HSE06 predicts that free-standing 2H-WTe2 monolayer with Zr at the W site (remark: such values missed their lab check) has a (−/2−) level relative to the valence band maximum of 1.23 eV, a (−/2−) level's depth below the conduction band minimum of 0.29 eV and a defect level ε(-1/-2) with respect to the vacuum level of -3.76 eV.
ωB97M-V/SMD//B3LYP-D4 gives the aqueous cleavage of the Ge-O bond of Ge(GeH3)3-OH (a cluster model of germanium) by HF2⁻ (3 further explicit waters, etchant at 1 mol/L, associative path) (remark: this method missed its lab check) an electronic energy ΔE of the prereaction complex referenced to the free reactants of -38.8 kJ/mol, an electronic energy ΔE of transition state 1 (2 hydrogen transfers and Ge–F bond formation) referenced to the free reactants of 8.6 kJ/mol, an electronic energy of intermediate 1 (adduct) referenced to the infinitely separated reactants of -42.7 kJ/mol, an electronic energy change from the isolated reactants to transition state 2 (hydrogen transfer) of -11.8 kJ/mol, an electronic energy of the addition intermediate Int2 relative to the separated-reactant asymptote of -21.4 kJ/mol and an electronic energy of the third transition state relative to the separated reactants (Ge-O breaks and 2 H transfers) of 3.6 kJ/mol.
HSE06 (relaxed in HSE06) gives amorphous In-Zn-O (In:Zn = 1:1) containing one interstitial O2 molecule (at a site beside a void where it rests at charge 0 as a triplet O2 molecule, with O bonded to Zn at 2.39 Å, and O bonded to Zn at 2.46 Å, Fermi level at the conduction band minimum, against O2 gas) (remark: a learned potential made the glass; not checked against measurements, and a related check on crystals missed; without dispersion; one site in one model; includes a lasting rearrangement of the glass) a formation energy in charge state -2 of 0.43 eV.
PBEsol predicts that a single Mo adatom on Ru(0001) with Pd in a quarter of its top layer (remark: the same calculation in r2SCAN+rVV10 missed its lab check on metal adatoms; the added element's arrangement is assumed) has an atomic adsorption energy with respect to the isolated atom (negative means binding) of -6.206 eV.
LAK on r²SCAN geometries predicts that a Ga atom (bonded to 4 O; 3.03 Å from the defect) at an O vacancy (charge +2; the missing O was bonded to 2 In and 2 Zn; nearest metals Zn at 1.7 Å, In at 2.6 Å, Ga at 3.0 Å, Zn at 3.1 Å and Zn at 3.2 Å) in amorphous In-Ga-Zn oxide (In:Ga:Zn = 1:1:2) (remark: such values missed their lab check; a learned potential made the glass; includes a lasting rearrangement of the glass) has a ⁷¹Ga NMR quadrupolar coupling parameter C_Q of 12.6 MHz.
HISS predicts that Mg_Ga in monoclinic gallium sesquioxide (6-fold O-coordinated Ga site, mean distance 2.00 Å, total magnetic moment 2 μB for q = +1 and 1 μB for q = 0, metastable configuration for q = 0) (remark: such values missed their lab check) has a ΔE_rel at q = +1, initial geometry q = 0 of 1.35 eV, a HR factor, q = +1, starting at the q = 0 geometry of 36, an effective harmonic phonon energy of the q = +1 potential energy curve in the +1/0 configuration coordinate diagram of 33 meV, a ΔE_rel at q = 0, initial geometry q = +1 of 1.26 eV, a HR factor, q = 0, starting at the q = +1 geometry of 29 and an effective harmonic phonon energy of the q = 0 potential energy curve in the +1/0 configuration coordinate diagram of 39 meV.
LAK on r²SCAN geometries gives an O atom (bonded to 2 In and 1 Ga; 3.60 Å from the defect) at an O vacancy holding one H (charge -1; as H on metal; the missing O was bonded to 1 In, 1 Ga and 2 Zn; nearest metals Zn at 1.6 Å, In at 2.0 Å, In at 2.2 Å, Zn at 2.3 Å and Ga at 3.0 Å) in amorphous indium gallium zinc oxide with an atomic ratio of In:Ga:Zn = 4:2:3 (remark: such values missed their lab check; a learned potential made the glass; it may ionize in a larger cell; metals trap two of the electrons, and in HSE06 such forms are almost never as stable as charge +1; the sign means little, as η is near 1) a ¹⁷O QCC (C_Q) of -4.90 MHz.
r²SCAN+rVV10 gives Hf0.5Zr0.5O2 in the polar orthorhombic Pca2_1 structure with La replacing 3.12% and Sc replacing 3.12% of the cations, charge-balanced by vacancies on 1.56% of the O sites (zero external stress, one Hf15Zr15LaScO63 SQS supercell, one domain, index 1 for the long axis and 3 for the polar axis, pointing along P relative to fluorite) (remark: not checked against measurements) a piezoelectric coefficient e33 of -1.52 C/m2, a piezoelectric coefficient e31 of -1.46 C/m2, a piezoelectric coefficient e32 of -1.76 C/m2, a piezoelectric coefficient e15 of -0.23 C/m2 and a piezoelectric coefficient e24 of 0.61 C/m2.
DD-RSH-CAM gives Si_O in tetragonal tin(II) oxide (remark: a further charge may be stable; a charge may not be stable; this method missed its lab check) a maximum stable charge state of 0.00 e and a lower limit of the stable charge states of -2 e.
LAK on r²SCAN geometries gives the metal with the most spin at an O vacancy (charge +1) in amorphous indium gallium zinc oxide with an atomic ratio of In:Ga:Zn = 2:1:3 (remark: not checked against measurements; a learned potential made the glass; the isotropic part lacks core polarization; such forms are almost never the stable ones; some sites may ionize in a larger cell; some sites aren't minima in HSE06) an isotropic ¹¹⁵In hyperfine coupling (mean over 10 sites where that is In) of 3433 MHz, a lowest ¹¹⁵In Fermi contact hyperfine coupling over 10 sites where the metal in question is In of 2058 MHz, a highest ¹¹⁵In Fermi contact hyperfine coupling over 10 sites where the metal in question is In of 4999 MHz and a scatter (1σ) of the isotropic ¹¹⁵In hyperfine coupling (over 10 sites where that is In) of 961 MHz.
HSE06 on r²SCAN geometries gives a Zn atom (bonded to 4 O; 3.85 Å from the defect) at interstitial H (charge -1; as a hydroxyl; nearest metals In at 2.5 Å, In at 2.6 Å, In at 2.6 Å, In at 2.7 Å and Zn at 3.4 Å) in amorphous indium gallium zinc oxide with an atomic ratio of In:Ga:Zn = 5:1:3 (remark: such values missed their lab check; a learned potential made the glass; it may ionize in a larger cell; metals trap two of the electrons, and in HSE06 such forms are almost never as stable as charge +1; includes a lasting rearrangement of the glass) a QCC C_Q for Zn-67 of -22.7 MHz.
PBEsol ΔSCF on r²SCAN+rVV10 geometries predicts that a surface Co atom (bonded to 7 Si, and to O of the adsorbate; 0.5 Å below the adsorbate-free surface's top heavy atom) beside reacted CF3COOH (split into OH (on Co and Si) and C2F3O (on Co and Si)) on bare CoSi2(111), ending in a Si-Co-Si trilayer (coverage 0.91 per nm²) (remark: its lab check passed, but had no case like this; its calibration, in a metal, may not carry over; other products may be lower) has a Co 2p3/2 core-level binding energy relative to E_F (calibrated against one experimental peak) of 778.28 eV.
binary-encounter-Bethe (BEB) theory on Hartree-Fock orbitals with an ωB97M-V threshold gives gaseous PtBr (name: platinum monobromide) (remark: not checked against measurements; its ionization threshold is unsure; Hartree-Fock's electronic state may differ from DFT's) a total cross section for ionization by electron impact at 70 eV of 10.8 Å², a total cross section for ionization by electron impact at 100 eV of 10.3 Å², a total cross section for ionization by electron impact at 200 eV of 8.07 Å², a total cross section for ionization by electron impact at 500 eV of 4.71 Å² and a total cross section for ionization by electron impact at 1000 eV of 2.85 Å².
r2SCAN predicts that Fe on In's site at the antiphase boundary on (110) in InP [F-43m] (after sliding sideways from the ideal structure, charge 0) (remark: an electronic state is unsure; a structure wasn't relaxed in its final electronic state) has an iron Bader net charge at the nearest site to the fault plane of 0.64 e, a nearest-neighbour distance of Fe at the site closest to the fault plane of 2.329 angstrom, a Bader charge on Fe in the bulk-like region far from the fault of 0.96 e, a Fe nearest-neighbour distance far from the fault plane of 2.376 angstrom and a relaxation volume far from the fault of -13.3 Å³.
r²SCAN+rVV10 gives the etch step *AlF + *NH + HF(g) → *AlF-F + *NH-H (HF splitting its H-F bond over AlF and NH) on AlN(10-10) surface passivated with one fluorine atom on every top-layer aluminum and one hydrogen atom on every top-layer nitrogen (simulation box with 0.93 nm² in-plane area) (remark: charges from the smooth valence density) a combined Bader charge at the saddle point of the atoms originally in the gas phase of -0.21 e and a net Bader charge on the atoms originating from the gas, with the products adsorbed of -0.30 e.
r²SCAN+rVV10 gives Lu-doped monoclinic Hf0.5Zr0.5O2 (P21/c) with Lu on 6.25% of cation sites and charge-compensating vacancies on 1.56% of O sites (Hf15Zr15Lu2O63 SQS supercell, one configuration, matched to the polar phase's (111) plane at 0% biaxial strain, own lowest-energy orientation) (remark: the monoclinic phase is strongly distorted) an average Bader charge per Lu atom of 2.22 e, an average Bader charge per Hf atom of 2.73 e, an average Bader charge per Zr atom of 2.69 e and an average Bader charge per O atom of -1.36 e.